* Bi$_{2}$Sb$_{2}$Te$_{3}$Se$_{3}$, 2D slab: WC (remark: doubtful: it includes the strain energy of another functional's geometry) enthalpy of mixing from the two-dimensional end members BiSbTe$_{3}$ and BiSbSe$_{3}$ of the same structure type 16.01 meV per atom